Ni9Sc2Ba (R-3m) | r²SCAN | number of electrons in occupied 5p states per Ba atom 5.9 | barium 5p band centre (filled states only, Fermi level at zero) -12.85 eV | number of electrons in occupied 3d states per Sc atom 1.9 | scandium 3d band centre (filled states only, Fermi level at zero) -2.40 eV | number of electrons in occupied 3d states per Ni atom 8.9 | nickel 3d band centre (filled states only, Fermi level at zero) -1.88 eV
In4Rb (I4/mmm) | r²SCAN | (ρλ)_max (worst transport axis) 58.1 ×10⁻¹⁶ Ω m²
TcTlRbBr6 (C2/c) | r2SCAN+rVV10 | band center ε_4d − E_VBM of occupied Tc states -2.82 eV | number of electrons in occupied 4p states per Br atom 5.4 | band center ε_4p − E_VBM of occupied Br states -1.83 eV
CaPa2Se6 (C2/m) | HSE | calculated direct band gap 2.35 eV | calculated electronic band gap E_g with SOC included 2.15 eV | calculated smallest same-k valence-to-conduction gap with SOC 2.17 eV
FeCr5V6 (Immm) | r²SCAN | V 3d partial density of states at the Fermi level per eV per V atom 0.77 | Cr 3d partial density of states at the Fermi level per eV per Cr atom 0.50 | Fe 3d partial density of states at the Fermi level per eV per Fe atom 0.34
GaRu5Hf4 (P4/mmm) | r²SCAN | absorption cross section per particle volume (C_abs/V) for a small sphere immersed in water, 400 to 700 nm 9.2 μm²/μm³ | absorption cross section per particle volume (C_abs/V) for a small sphere immersed in water, 700 to 1350 nm 4.0 μm²/μm³
V12NiGe3 (Pmmm) | r²SCAN | V 3d partial density of states at the Fermi level per eV per V atom 1.28 | Ni 3d partial density of states at the Fermi level per eV per Ni atom 0.65 | Ge 4s partial density of states at the Fermi level per eV per Ge atom 0.016 | Ge 4p partial density of states at the Fermi level per eV per Ge atom 0.18
RhSr6Na2 (Fm-3m) | r²SCAN | ΔE_f -0.11 eV atom⁻¹